Calculated properties

r2SCAN+rVV10 run on Fr2I6Th (Fm-3m) finished: electron density of states mass = 7.6 m_e, effective density of conduction states at 300 K = 5.3e+20 per cm³, distance to the next conduction band = 0.00 eV, hole mass = 1.2 m_e, hole density of states mass = 5.1 m_e, effective density of valence states at 300 K = 2.9e+20 per cm³
r2SCAN meta-GGA run on AlAtO6Pb (P312) finished: electron density of states mass = 0.44 m_e, effective density of conduction states at 300 K = 7.4e+18 per cm³, distance to the next conduction band = 4.66 eV, hole mass = 0.74 m_e, hole density of states mass = 1.2 m_e, effective density of valence states at 300 K = 3.3e+19 per cm³
r2SCAN+U run on Ca2F9K3V (P-3m1) finished: electron density of states mass = 0.35 m_e, effective density of conduction states at 300 K = 5.3e+18 per cm³, distance to the next conduction band of its spin = 1.99 eV, distance to the conduction bottom of the other spin = 0.10 eV, hole mass = 45 m_e, hole density of states mass = 32 m_e
r2SCAN meta-GGA run on Be3Rb2Se4 (Ibam) finished: electron density of states mass = 0.47 m_e, effective density of conduction states at 300 K = 8e+18 per cm³, distance to the next conduction band = 0.52 eV, hole mass = 1.6 m_e, hole density of states mass = 2.8 m_e, effective density of valence states at 300 K = 1.2e+20 per cm³